First-principles data

When the recoil ejection of F from the surface of initially bare diamond(100), with symmetric dimers (2×1), then modified (added F: 7.9 per nm²) (PKA: outermost F with 1 F–C bond to the surface, E_PKA = 5.645 eV, direction: outward normal, cell: 1.01 nm², temperature: 0 K, one trajectory) is calculated with r2SCAN molecular dynamics, the maximum attractive force on the departing F atom is 4.54 eV/Å, the vertical distance risen by F at the point of strongest force is 0.44 Å, the outgoing angle θ_out measured from the normal as the F gets clear of the surface is 20 degrees, the parallel kinetic energy E∥ of F on clearing the surface is 0.06 eV, the substrate kinetic energy as the fluorine atom escapes from the surface is 0.31 eV and the largest substrate-atom displacement u_max at the instant the emitted F gets clear is 0.13 Å.

When the recoil ejection of F from the surface of Mo(110), with half a layer of O in threefold hollows (2×1), then modified (added F: 7.2 per nm²) (kick along the outward normal to the F atom, which has 3 F-Mo bonds to the surface and lies 0.02 Å below the highest atom, 1.12 nm² cell at 0 K, one trajectory after a recoil of 5.287 eV) is calculated with r2SCAN molecular dynamics, the maximum attractive force on the departing F atom is 2.97 eV/Å, the vertical distance risen by F at the point of strongest force is 0.54 Å, the outgoing angle θ_out measured from the normal as the F gets clear of the surface is 7 degrees, the parallel kinetic energy E∥ of F on clearing the surface is 0.01 eV, the substrate kinetic energy as the fluorine atom escapes from the surface is 0.21 eV and the largest substrate-atom displacement u_max at the instant the emitted F gets clear is 0.21 Å.